Computed values

Compound & Symmetry & Case & Functional & Transition level above valence band (+2/+1) [eV] & Transition level below conduction band (+2/+1) [eV] & Transition level above valence band (+1/0) [eV] & Transition level below conduction band (+1/0) [eV] \\
\hline
Ba2CaBi2 & Cmc21 & Bi vacancy, site 4a at 0 0.18 0.74 & DD-RSH-CAM & 0.58 & 0.89 & 1.41 & 0.06 \\